First-principles data

Na3Ba3As2Bi (P-62m)
functional: PBEsol
elastic constant C13: 19.25 GPa
elastic constant C33: 65.98 GPa
elastic constant C44: 25.39 GPa
Poisson's ratio (Hill average): 0.216
longitudinal speed of sound in a polycrystal: 3.477 km/s
transverse speed of sound in a polycrystal: 2.093 km/s

MgSnCl6 (P312)
functional: PBEsol
elastic constant C13: 22.59 GPa
elastic constant C33: 65.21 GPa
elastic constant C44: 20.00 GPa
Poisson's ratio (Hill average): 0.269
longitudinal speed of sound in a polycrystal: 4.312 km/s
transverse speed of sound in a polycrystal: 2.425 km/s

ordered Cd0.125Mg0.875S0.75Se0.25 (P3m1)
functional: r2SCAN
elastic constant C13: 38.35 GPa
elastic constant C33: 98.10 GPa
elastic constant C44: 16.91 GPa
Poisson's ratio (Hill average): 0.346
longitudinal speed of sound in a polycrystal: 5.527 km/s
transverse speed of sound in a polycrystal: 2.680 km/s

KAlBiH (P3m1)
functional: r2SCAN
elastic constant C13: 10.97 GPa
elastic constant C33: 28.61 GPa
elastic constant C44: 14.30 GPa
Poisson's ratio (Hill average): 0.226
longitudinal speed of sound in a polycrystal: 3.317 km/s
transverse speed of sound in a polycrystal: 1.974 km/s

Pt5Co2Sn (I4/mmm), lattice fixed to that of Ni5Co2Sn
functional: r2SCAN
elastic constant C13: 546.8 GPa
elastic constant C33: 798.7 GPa
elastic constant C44: 227.5 GPa
largest spin moment on one atom: 1.797 μB
Poisson's ratio (Hill average): 0.360
longitudinal speed of sound in a polycrystal: 6.613 km/s

Sr3Bi2Se4Te2 (R-3m)
functional: HSE06+D3(BJ)
elastic constant C13: 31.99 GPa
elastic constant C33: 64.63 GPa
elastic constant C44: 39.64 GPa
Poisson's ratio (Hill average): 0.241